Simulation summary

vacuum-separated HfO₂ (110) slab containing 6 cation planes and constructed from the tetragonal structure (space group P42/nmc), indexed in a 3.6 × 3.6 × 5.2 Å basis, double-sided H₂O adsorption, 4 per side per 26 Å² cell by HSE06 on r²SCAN+rVV10 geometries (remark: not checked against measurements; some molecules are loosely bound and turn easily; sensitive to the arrangement of H; the k-mesh can miss a band edge) -> ionisation energy (mean of both faces) 7.29 eV, depth of the conduction band minimum below the vacuum level, averaged over both faces 1.21 eV, calculated VBM–CBM gap (counting any surface states) 6.09 eV
a free-standing (100) film of 5 cation layers cut from cubic (Fm-3m) ZrO2, bare, held to its symmetry by r²SCAN+rVV10 (remark: not checked against measurements; keeps its phase only while its symmetry is held; the k-mesh can miss a band edge) -> ionisation energy (mean of both faces) 7.45 eV, depth of the conduction band minimum below the vacuum level, averaged over both faces 3.95 eV, calculated VBM–CBM gap (counting any surface states) 3.50 eV